crystal, space group, system, functional, remark, result
HfSeS, P3m1, -, DFT-HSE06, -, calculated E_g^dir 2.41 eV; calculated band-gap energy (incl. SOC) 1.15 eV
Sc2Pd5Ge3, Cmc21, (061) surface, DFT-r2SCAN, -, specific surface energy 1.31 J m⁻²
SnIrSe, P21/c, (001) slab, r2SCAN+rVV10, -, work function φ 4.85 eV
ScSn3, Pm-3m, no spin, r2SCAN+rVV10, -, formation energy from the elements -0.26 eV/atom
La5IrAu2, Pbam, -, r2SCAN+rVV10, -, incompressibility 50 GPa
BaSrMgWO6, F-43m, (110) surface, DFT-r2SCAN, about 0.5 eV less on a face of like energy, semilocal electron affinity χ = E_vac − E_C 2.88 eV; semilocal IP 6.26 eV
PrMg2Cu9, P63/mmc, -, DFT-r2SCAN, -, volume per atom 14.6 A^3/atom
silicon tetrafluoride, I-43m, -, r2SCAN+rVV10, -, magnetic moment per atom 0.00 Bohr magnetons per atom
CuGeAsS, Pmn21, -, DFT-r2SCAN, -, volume per atom 20.1 A^3/atom
Tl6Te3S, C2/m, -, DFT-r2SCAN, -, formation energy from the elements -0.33 eV/atom
ZnInAlO4, Cmcm, -, r2SCANh, -, volume per atom 11.4 A^3/atom
HoIr, Pm-3m, -, DFT-r2SCAN, -, "current spin polarization P (majority minus minority) 0.00 %; smallest principal plasma frequency 3.85 eV; plasma frequency maximized over polarization directions 3.85 eV; ρ_0λ 25.9 10⁻¹⁶ Ω m²; resistivity × electron MFP, best axis 25.9 10⁻¹⁶ Ω m²; (ρλ)_max (worst axis) 25.9 10⁻¹⁶ Ω m²"
FeP4, C2221, -, DFT-r2SCAN, -, modulus of rigidity 131 GPa; Young modulus 303 GPa
TlCu2O2, Imma, (110) surface, DFT-r2SCAN, may be polar, specific surface energy 0.60 J m⁻²
Ga2SiS, I-42d, -, DFT-HSE06, -, hole Fermi surface complexity factor (HSE06) 5.8; minimum effective mass of holes over all directions at the HSE06 level 0.74 m₀; m_h* in the heaviest direction (HSE06) 0.81 m₀; min[E_VB1(k) − E_VB2(k)] for the top two valence bands near the VBM (HSE06) 0.02 eV; assured hole Fermi surface complexity factor (HSE06) 3.0; assured hole DOS mass m_dh calculated with the HSE06 hybrid functional 1.94 m₀
Ca7Zr8Sb(BO3)16, P-1, -, PBE0, -, calculated band gap 2.89 eV
Dy5Zn3, P4/mmm, -, DFT-r2SCAN, -, volume per atom 24.8 A^3/atom
BaSe2S, P21, -, DFT-r2SCAN, -, formation energy from the elements -1.26 eV/atom
RbSc3S4, P63/mmc, -, r2SCAN+rVV10, -, formation energy from the elements -2.08 eV/atom
In2ZrSe3, P21/m, -, DFT-HSE06, -, calculated E_g^dir 0.49 eV
Ga4BiAs3, P-43m, -, HSE06+D3, -, calculated band gap 0.45 eV
bismuth oxyselenide, I4/mmm, -, QSGW, -, lowest direct quasiparticle bandgap at the QSGW level 2.39 eV
AgCuCdSiS4, Pc, -, r2SCAN+rVV10, -, mass density 4.50 g/cm3; signed distance to the hull of all other phases (positive above) 3 meV per atom; energy of cohesion 3.82 eV/atom
Hf2MoSi2, P4/mbm, -, DFT-r2SCAN, -, elongation of the equilibrium crystal habit 1; flatness of the Wulff construction 1.01; weighted surface energy of the Wulff shape 2.34 J m⁻²; 5 nm particle formation energy -0.508 eV/atom; Wulff shape sphericity Ψ 0.96